Computed values

We ran r2SCAN on substitutional Mo on the In site adjacent to substitutional N on the O site in c-In2O3 (lowest-energy configuration for each charge state) (remark: the supercell may bias an open shell's anisotropy; not checked against measurements) and found that its min. slope of formation energy vs. (001) biaxial tensile strain across orientational variants of the defect, q = +1, EF = VBM is 16 meV/%, its max. slope of formation energy vs. (001) biaxial tensile strain across orientational variants of the defect, q = +1, EF = VBM is 48 meV/%, its strain derivative of the defect formation energy for uniaxial stress along [110] (tensile strain positive), charge state +1, EF at the VBM, minimum over defect orientations is -4 meV/% and its max. dE_f/dε over orientations (uniaxial stress ∥ [110], tensile ε > 0, q = +1, EF = E_VBM) is 23 meV/%.

When La on Al's site next to Y on Al's site in alpha-Al2O3 (space group R-3c) (in its lowest form at each charge) is calculated with DD-r²SCAN (remark: the supercell may bias an open shell's anisotropy; not checked against measurements), the slope of defect formation energy vs. (001) biaxial tensile strain, charge state +2, Fermi level at VBM is -894 meV/%, the strain derivative of the defect formation energy for uniaxial stress along [100] (tensile strain positive), charge state +2, EF at the VBM, minimum over defect orientations is -355 meV/% and the max. dE_f/dε over orientations (uniaxial stress ∥ [100], tensile ε > 0, q = +2, EF = E_VBM) is -261 meV/%.

When C on Si's site next to interstitial Na in alpha-quartz SiO2 (space group P3221) (in its lowest form at each charge) is calculated with DD-r²SCAN (remark: the pair may not be bound; the supercell may bias an open shell's anisotropy; not checked against measurements), the slope of defect formation energy vs. (001) biaxial tensile strain, charge state +2, Fermi level at VBM is 7 meV/%, the strain derivative of the defect formation energy for uniaxial stress along [100] (tensile strain positive), charge state +2, EF at the VBM, minimum over defect orientations is -41 meV/% and the max. dE_f/dε over orientations (uniaxial stress ∥ [100], tensile ε > 0, q = +2, EF = E_VBM) is 79 meV/%.

When a N antisite on the O site adjacent to an interstitial H atom in Si2N2O (space group Cmc2_1, orthorhombic) (lowest-energy configuration for each charge state) is calculated with DD-r²SCAN (remark: the supercell may bias an open shell's anisotropy; not checked against measurements), the slope of defect formation energy vs. (001) biaxial tensile strain, charge state +1, Fermi level at VBM is 17 meV/% and the strain coefficient of the formation energy for uniaxial stress along [100], tension positive, charge state q = +1, EF = VBM is 14 meV/%.

We ran DD-r²SCAN on substitutional F on the O site adjacent to substitutional Mg on the Al site in rhombohedral LaAlO3 (space group R-3c, rhombohedral) (lowest-energy configuration for each charge state) (remark: rough, as the host's stress is far from linear; the supercell may bias an open shell's anisotropy; not checked against measurements) and found that its slope of defect formation energy vs. (001) biaxial tensile strain, charge state +2, Fermi level at VBM is -266 meV/%, its strain derivative of the defect formation energy for uniaxial stress along [100] (tensile strain positive), charge state +2, EF at the VBM, minimum over defect orientations is -82 meV/% and its max. dE_f/dε over orientations (uniaxial stress ∥ [100], tensile ε > 0, q = +2, EF = E_VBM) is -42 meV/%.

We ran HSE06 on substitutional F on the O site adjacent to substitutional F on the O site in cubic Sc2O3 (space group Ia-3, cubic) (lowest-energy configuration for each charge state) (remark: the supercell may bias an open shell's anisotropy; not checked against measurements) and found that its min. slope of formation energy vs. (001) biaxial tensile strain across orientational variants of the defect, q = -1, EF = VBM is -122 meV/%, its max. slope of formation energy vs. (001) biaxial tensile strain across orientational variants of the defect, q = -1, EF = VBM is -70 meV/%, its strain derivative of the defect formation energy for uniaxial stress along [110] (tensile strain positive), charge state -1, EF at the VBM, minimum over defect orientations is -75 meV/% and its max. dE_f/dε over orientations (uniaxial stress ∥ [110], tensile ε > 0, q = -1, EF = E_VBM) is -18 meV/%.

We ran r2SCAN on substitutional Ti on the Mg site adjacent to a vacancy on the O sublattice in MgO (lowest-energy configuration for each charge state) (remark: the supercell may bias an open shell's anisotropy; not checked against measurements) and found that its min. slope of formation energy vs. (001) biaxial tensile strain across orientational variants of the defect, q = -1, EF = VBM is -178 meV/%, its max. slope of formation energy vs. (001) biaxial tensile strain across orientational variants of the defect, q = -1, EF = VBM is -89 meV/%, its strain derivative of the defect formation energy for uniaxial stress along [110] (tensile strain positive), charge state -1, EF at the VBM, minimum over defect orientations is -85 meV/% and its max. dE_f/dε over orientations (uniaxial stress ∥ [110], tensile ε > 0, q = -1, EF = E_VBM) is -42 meV/%.

When an interstitial Fe atom in monoclinic HfO2 (space group P2_1/c, monoclinic) (lowest-energy configuration for each charge state) is calculated with HSE06 (remark: the supercell may bias an open shell's anisotropy; not checked against measurements), the slope of defect formation energy vs. (001) biaxial tensile strain, charge state +3, Fermi level at VBM is -126 meV/% and the strain coefficient of the formation energy for uniaxial stress along [100], tension positive, charge state q = +3, EF = VBM is 1 meV/%.

When Ca on Ga's site next to Fe on Ga's site in beta-Ga2O3 (space group C2/m) (in its lowest form at each charge) is calculated with r2SCAN (remark: the supercell may bias an open shell's anisotropy; not checked against measurements), the slope of defect formation energy vs. (001) biaxial tensile strain, charge state +1, Fermi level at VBM is -161 meV/% and the strain coefficient of the formation energy for uniaxial stress along [100], tension positive, charge state q = +1, EF = VBM is -22 meV/%.

When substitutional Cl on the O site adjacent to substitutional Ta on the Zr site in monoclinic ZrO2 (lowest-energy configuration for each charge state) is calculated with HSE06 (remark: the supercell may bias an open shell's anisotropy; not checked against measurements), the slope of defect formation energy vs. (001) biaxial tensile strain, charge state +1, Fermi level at VBM is -169 meV/% and the strain coefficient of the formation energy for uniaxial stress along [100], tension positive, charge state q = +1, EF = VBM is 20 meV/%.

When Al on Si's site next to B on Si's site in β-Si3N4 (space group P63/m) (in its lowest form at each charge) is calculated with DD-r²SCAN (remark: the supercell may bias an open shell's anisotropy; not checked against measurements), the slope of defect formation energy vs. (001) biaxial tensile strain, charge state -1, Fermi level at VBM is 23 meV/%, the strain derivative of the defect formation energy for uniaxial stress along [100] (tensile strain positive), charge state -1, EF at the VBM, minimum over defect orientations is -10 meV/% and the max. dE_f/dε over orientations (uniaxial stress ∥ [100], tensile ε > 0, q = -1, EF = E_VBM) is 30 meV/%.

We ran HSE06 on C on O's site next to Mg on Hf's site in HfZrO4 (space group Pc) (an ordered alloy, in its lowest form at each charge) (remark: the supercell may bias an open shell's anisotropy; not checked against measurements) and found that its slope of defect formation energy vs. (001) biaxial tensile strain, charge state -1, Fermi level at VBM is -8 meV/% and its strain coefficient of the formation energy for uniaxial stress along [100], tension positive, charge state q = -1, EF = VBM is 62 meV/%.